Compound, Space group, Case, Functional, Remark, Result
gaseous Mo(C4H6)(CO)2⁺, -, "doublet, cation of: (butadiene)dicarbonylmolybdenum", r2SCAN-D4//ωB97X-D3(BJ), a ground state's spin is unsure, ΔE_elec (quartet − doublet) 0.29 eV
gas-phase ion-pair formation e⁻ + HfCp2Cl2 → HfCp2Cl⁺ + Cl⁻ + e⁻, -, -, r2SCAN-D4//ωB97X-D3(BJ), not checked against measurements, thermochemical threshold at 0 K 7.03 eV
bare Ru(0001) surface, -, "reaction Ta(NMe2)5 → Ta(NMe2)4* + NMe2* (Ta(NMe2)5 = pentakis(dimethylamido)tantalum) at a full inhibitor layer of butanethiol (bound by BuSH → C4H9S* + ½ H2; 5.7 per nm²), 1.57 nm² cell, gas at 10 Pa", transition-state theory on rev-vdW-DF2//r2SCAN+rVV10, "not checked against measurements; a surface atom is drawn up, over an unknown barrier; from a constrained structure, not a true saddle; the top may be a constrained point on the way into the layer; with estimated vibrations", log10[k(250 °C)/s⁻¹] for the adsorbed precursor state reacting -55.5
Si₃N₄ on the polar planes of GaN, -, N atom (bonded to 3 Si at 1.68 to 1.71 Å; 3.6 Å into the amorphous Si3N4 from the interface at the N face (000-1) of GaN) in a stack, HSE06, one small model of the interface, ground-state intrinsic atomic orbital (IAO) charge on the nitrogen atom -1.14 e
pristine Mo(110), -, "C atom (in C8H10O2Ru; bonded to 2 H, C and Ru; one of 2 alike) of the adsorbed product of the step Ru(dmbd)(CO)3 → Ru(dmbd)(CO)2* + CO* (dmbd = 2,3-dimethylbutadiene), coverage 0.89 per nm²", PBEsol ΔSCF on r2SCAN+rVV10 geometries, "its lab check passed, but had no case like this; the product may have lower forms", Fermi-referenced C 1s XPS binding energy calibrated to a single measured peak 283.73 eV
amorphous oxide with a metal composition of In:Ga:Zn = 3:1:2, -, "O atom (bonded to 1 In and 3 Zn; 3.84 Å from the defect) at an O vacancy (charge +2; the missing O was bonded to 1 In, 1 Ga and 2 Zn; nearest metals Zn at 2.0 Å, Zn at 2.3 Å, In at 2.6 Å, Ga at 2.6 Å and In at 3.3 Å)", r2SCAN, "not checked against measurements; a learned potential made the glass; without the cell's charged background, about 0.2 eV higher per unit of positive charge; with the core hole its sign may differ", initial-state contribution to the O 1s binding energy shift from the average over O atoms in the defect-free film 0.38 eV; initial-state oxygen 1s core-electron binding energy minus that of the same atom without the defect 0.06 eV
gas-phase reaction PbEt4 → PbHEt3 + C2H4, -, -, transition-state theory on PBE0-D3(BJ)//ωB97M-V, not checked against measurements, log10(k∞/s⁻¹) at 200 °C -17.9; log10(k∞/s⁻¹) at 300 °C -12.5; log10(k∞/s⁻¹) at 400 °C -8.7
bare Ir(111), -, "reaction Hf(NMe2)4 → Hf(NMe2)3* + NMe2* (dissociative adsorption), 1.02 nm² cell", r2SCAN+rVV10, crowded by its periodic images; the saddle covers only a later part of the step, ΔE_ZPE of the intrinsic activation barrier (adsorbed state → TS) -0.02 eV; ZPE contribution to the saddle-point energy relative to the separated reactants -0.01 eV
isolated ZnO(100) slab of 6 cation planes built from the B1 (Fm-3m) phase, -, bare, r2SCAN+rVV10, not checked against measurements, mean surface M–(μ_5-O) bond distance 2.13 Å; avg. Bader charge of surface O (CN = 5) -1.29 e
amorphous indium zinc oxide with an atomic In:Zn ratio of 1:1, -, "O atom (bonded to 1 In and 3 Zn; 3.78 Å from the defect) at an O vacancy holding two H (charge +2; as one H on metal and a hydroxyl; the missing O was bonded to 4 In; nearest metals In at 1.9 Å, In at 2.2 Å, In at 2.3 Å, In at 2.3 Å and Zn at 3.5 Å)", HSE06 on r2SCAN geometries, such values missed their lab check; a learned potential made the glass, C_Q(¹⁷O) 3.52 MHz
wurtzite AlN with Mg on 8.33% of the cation sites and Zr on 8.33% of the cation sites, -, "(0001) film at +2% biaxial strain, one quasi-random Al40Mg4Zr4N48 cell", LDA, the same calculation in r2SCAN+rVV10 missed its lab check, electronic dielectric constant in the basal plane 4.94; ε_zz^∞ (z ∥ c) 5.22
Ni₃Si, No. 221, antisite silicon on the nickel sublattice (Si_Ni), r2SCAN, -, "Ω_rel (supercell size: 216 sites) 1.8 Å3; shortest defect–Ni distance 2.37 Å; Q_Bader(Si), defect atom 0.45 e"
otherwise Br-terminated Si(001)-(2×1), -, "reaction SiH3CH3(g) → SiH2CH3* + H* (dissociative adsorption) at the two atoms of one dimer (bare Si and bare Si), 2.36 nm² cell", RPBE//r2SCAN+rVV10, not checked against measurements, "E_ads of the unreacted molecule (negative = bound) -0.01 eV; overall reaction energy, from the separated reactants to the product -1.51 eV"
monoclinic HfO₂, -, "molybdenum-for-hafnium substitution (Mo_Hf), in its lowest form at each charge", HSE06, the supercell may bias an open shell's anisotropy; not checked against measurements, "lowest principal value of the force dipole tensor at defect charge q = -1, Fermi level at the top of the valence band (positive when it dilates the crystal) -1.8 eV; second-largest principal value of the elastic dipole tensor P_ij at q = -1 with the Fermi level at the valence band edge (positive sign for expansion) 1.7 eV; largest principal value of the elastic dipole tensor in charge state -1 with the Fermi level at the VBM (positive for lattice expansion) 7.4 eV"
gaseous RuF(CO)2⁻, -, "singlet, anion of: dicarbonylfluororuthenium", ωB97X-D3(BJ), -, Ru–F distance 1.973 Å; Ru–C interatomic distance (central atom to ligand) 1.778 Å; bond angle ∠(C–Ru–C) 81 deg; minimum bond angle θ(C–Ru–F) 139 deg; maximum C-Ru-F angle 140 deg
polar orthorhombic (Pca21) Hf₀.₅Zr₀.₅O₂ with Ga on 6.25% of the cation sites and compensating vacancies on 1.56% of the O sites, -, "stress-free, one quasi-random Hf15Zr15Ga2O63 cell, uniform polarization reversal with the polar and spacer layers swapping roles", r2SCAN+rVV10, not checked against measurements, "barrier height for polarization switching 43.3 meV per formula unit; ΔE between final and initial polarization states, E_final − E_initial, with dopants kept on their original sites 21.9 meV per formula unit; spontaneous polarization P_s (half the switched charge along c) 45.0 μC/cm2"